GGA-PBEsol run on Ca2RuRhO6 in C2/m, (110) surface, 8.9 Å film (remark: doubtful) finished: mean nearest-neighbor separation = 1.982 angstrom, film thickness t from the outermost nuclear positions = 8.041 angstrom, shortest interatomic distance = 1.819 angstrom
r²SCAN+SOC run on Y2Ir3Ga in P63/mmc, (10-10) surface, 14.2 Å film finished: density of electronic states g(E) within roughly 0.2 eV on either side of the Fermi level = 0.722 states/eV per atom
r²SCAN50 run on Ga₆PAs₂Sb₃ in Cm finished: theoretical largest eigenvalue gap in the neighborhood of the Fermi level = 3.067 eV, theoretical occupied-unoccupied gap = 3.067 eV
HISS run on Ti₂SnPtSe₈ in C2/m finished: theoretical band gap = 0.85 eV
SevenNet-0 (machine-learned potential) run on Ta₃Mo₄Cr in P4/mmm, (110) slab, slab thickness = 6.7 Å finished: surface energy σ = 2.66 J/m^2
GGA-PBEsol run on LaScAl₂ in P4/mmm, (110) slab, slab thickness = 5.0 Å finished: density of electronic states g(E) within roughly 0.2 eV on either side of the Fermi level = 0.829 states/eV per atom
GGA-PBEsol run on filled skutterudite BaRu₄Sb₁₂, manganese on the ruthenium site, substituted fraction x = 1/8 finished: density of electronic states g(E) within roughly 0.4 eV on either side of the Fermi level = 0.499 states/eV per atom, spin polarization near the Fermi level = -9.46 %, cell spin magnetic moment = 2.984 Bohr magnetons, maximum local spin moment = 2.853 Bohr magnetons
GGA-PBEsol run on Ru2Co in P-3m1, (0001) surface, 18.9 Å film finished: mean nearest-neighbor separation = 2.529 angstrom, film thickness t from the outermost nuclear positions = 16.56 angstrom, shortest interatomic distance = 2.485 angstrom
r²SCAN run on Nb₃Mo₁₃ in Pm-3m, titanium on the molybdenum site (site 3 of 4), substituted fraction x = 1/26 finished: lattice constant a = 6.352 angstrom, mean dopant-site bond length (CN = 8) = 2.764 angstrom, relative change in mean atomic volume = 0.139 %
LDA run on PdSi₁₅O₃₂ in P1 finished: maximum local spin moment = 0.764 Bohr magnetons
GGA-PBEsol run on Na3Sr2CaSb2Bi in Amm2, neutral Bi vacancy, 36-atom cell (remark: doubtful) finished: cell spin magnetic moment = 0.333 Bohr magnetons, maximum local spin moment = 0.017 Bohr magnetons
GGA-PBEsol run on MgGa₈ in I4/mmm finished: bulk modulus B0 = 60 GPa